Computed values

We ran transition-state theory on rev-vdW-DF2//r2SCAN+rVV10 on 1,2-ethanedithiol adsorbed on NH₂/NH-terminated amorphous Si₃N₄ (4.3 NH₂/nm², 4.3 NH/nm²) (1.16 nm² cell, gas at 10 Pa) (remark: not checked against measurements; one patch of a glass that a learned potential made; the slab has a lower form) and found that its log10 θ_mol,eq (fractional, non-reactive) at 250 °C is -6.1.
We ran transition-state theory on ωB97M-V//r2SCAN+rVV10 on HfCl4 adsorbed on a full inhibitor layer of butylphosphonic acid (bound by BuPO3H2 + OH* → PC4H10O3* + H2O; 5.4 per nm²), less one molecule per cell, on amorphous Al2O3 with 7.2 OH per nm² (1.11 nm² cell, gas at 10 Pa) (remark: not checked against measurements; it binds more strongly between the inhibitors; one patch of a glass that a learned potential made; rates may be too high at low temperature; the reference layer relaxed to a lower form; the slab has a lower form; with estimated vibrations) and found that its log10 θ_mol,eq (fractional, non-reactive) at 250 °C is -4.0.
We ran transition-state theory on r2SCAN+rVV10 on (dimethylamino)trimethylsilane adsorbed on bare Ru(10-10) (0.92 nm² cell, gas at 10 Pa) (remark: r2SCAN+rVV10's magnetism here may be an artefact) and found that its log10 θ_mol,eq (fractional, non-reactive) at 250 °C is 0.0.
We ran transition-state theory on rev-vdW-DF2//r2SCAN+rVV10 on MoOCl4 adsorbed on a full inhibitor layer of (dimethylamino)trimethylsilane (bound by SiMe3(NMe2) → SiC5H14N* + ½ H2; 2.0 per nm²), less one molecule per cell, on clean (110) surface of molybdenum (1.54 nm² cell, gas at 10 Pa) (remark: not checked against measurements; with estimated vibrations) and found that its log10 θ_mol,eq (fractional, non-reactive) at 400 °C is 0.0.